r2SCAN run on CaYIr [F-43m], (110) surface, 16.6 Å film finished: electron affinity = 2.96 eV
HSEsol run on Ga2AlSb3(100) surface [Cmc21], slab thickness = 13.0 Å finished: electron affinity = 3.72 eV
PBEsol run on Zr3Al2O(001) surface [P4132], slab thickness = 5.5 Å finished: electron affinity = 3.46 eV
LDA run on MgLa2PtO6 [P21/c], (010) surface, 11.3 Å film finished: electron affinity = 4.90 eV
rev-vdW-DF2 run on WMo2SSe5 [Cm], isolated sheet, 2L (remark: doubtful) finished: electron affinity = 4.37 eV
rVV10 run on GeTe [P3m1], sheet, 1 layer (remark: doubtful) finished: electron affinity = 3.76 eV [lab value: GeTe (R3m): electron affinity 4.2 eV (2e+20 carriers per cm³, from Al-Al2O3-GeTe junction, tunnelling)]
PBEsol run on SrMgSn(001) surface [Pnma], slab thickness = 13.1 Å finished: electron affinity = 2.39 eV
rev-vdW-DF2 run on C2N2H5Cl [Cmc21], sheet, 2 layers (remark: doubtful) finished: electron affinity = 3.41 eV
r2SCAN run on GeSi2 [Pmna], (001) surface, 8.3 Å film, hydrogen-capped finished: electron affinity = 3.55 eV
HSE12 run on WMo4S10 [Cm], isolated sheet, 1-layer-thick film finished: electron affinity = 4.13 eV
PBEsol run on SrNiF4(010) surface [Cmc21], slab thickness = 21.5 Å (remark: not the ground state) finished: electron affinity = 4.76 eV
PBEsol run on InPS2Se2(100) surface [C2], slab thickness = 8.8 Å finished: electron affinity = 4.35 eV